Computed values

Formula; Theory; Remark; Result
amorphous Ge23Sb22In6Se49; r2SCAN with HSE06's shift; a learned potential made the glass; refractive index at 1550 nm 3.897
amorphous Al₃₂.₇La₈.₅Si₃.₆O₂₇.₆N₂₇.₆; r2SCAN; a learned potential made the glass; static dielectric constant 12.8
amorphous Si₁₈.₂Y₈.₇B₆.₅Al₂.₉O₆₃.₆; r2SCAN+rVV10; a learned potential made the glass; "density 3.120 g/cm³; Young's modulus 76.5 GPa; mean coordination of the cations 4.45; mean bond length 1.848 Å; formation energy -3.13 eV/atom"
amorphous GeSiAsTeSe (atomic ratio Ge:Si:As:Te:Se = 18:10:9:51.7:11.3); r2SCAN+D3; a learned potential made the glass; formation energy 0.000977 eV/atom
amorphous GeSiSbSeS (atomic ratio Ge:Si:Sb:Se:S = 22:7:5:13.2:52.8); r2SCAN+D3; a learned potential made the glass; formation energy -0.326 eV/atom
amorphous Si27Ge25P11Te37; r2SCAN with HSE06's shift; a learned potential made the glass; refractive index at 1550 nm 4.115
amorphous Si15Te85 oxide; r2SCAN with HSE06's shift; a learned potential made the glass; "theoretical Tauc gap 3.57 eV; refractive index at 633 nm 2.102"
amorphous Ta₂₆.₉Sc₂.₃O₇₀.₈; r2SCAN+rVV10; a learned potential made the glass; "density 7.189 g/cm³; Young's modulus 80.6 GPa; mean coordination of the cations 5.57; mean bond length 1.963 Å; formation energy -3.07 eV/atom"
amorphous GeSbTeSe (atomic ratio Ge:Sb:Te:Se = 31:13:17:39); r2SCAN+rVV10; a learned potential made the glass; "density 5.052 g/cm³; Young's modulus 22.9 GPa; mean coordination 2.78; mean bond length 2.571 Å; formation energy -0.101 eV/atom"
amorphous Ti₁₉.₂La₁₇O₆₃.₈; r2SCAN+rVV10; a learned potential made the glass; "density 5.201 g/cm³; Young's modulus 89.3 GPa; mean coordination of the cations 6.40; mean bond length 2.254 Å; formation energy -3.59 eV/atom"
amorphous Zn₃₆.₄Ge₉.₁O₅₄.₅; r2SCAN+rVV10; a learned potential made the glass; "density 5.213 g/cm³; Young's modulus 82.2 GPa; mean coordination of the cations 4.14; mean bond length 1.937 Å; formation energy -1.61 eV/atom"
amorphous C90Si10 at 2.252 g/cm³; r2SCAN+rVV10; a learned potential made the glass; "Young's modulus 232 GPa; mean coordination 3.16; mean bond length 1.550 Å; formation energy 0.563 eV/atom; pressure -2.4 GPa"
amorphous Si₂₁.₆Mg₁₅.₇Ba₂O₆₀.₈; r2SCAN; a learned potential made the glass; static dielectric constant 6.85
amorphous Hf₁₉.₅Y₆.₇Nb₅.₄Zr₂O₆₆.₄; r2SCAN; a learned potential made the glass; static dielectric constant 22.0
amorphous Bi₂₅.₁Si₁₀.₅Ti₁.₉O₆₂.₅; r2SCAN+rVV10; a learned potential made the glass; "density 6.915 g/cm³; Young's modulus 52.4 GPa; mean coordination of the cations 4.96; mean bond length 2.132 Å; formation energy -1.96 eV/atom"
amorphous Zn₂₁.₇In₁₇.₄Sn₄.₃O₅₆.₅; r2SCAN; a learned potential made the glass; static dielectric constant 15.2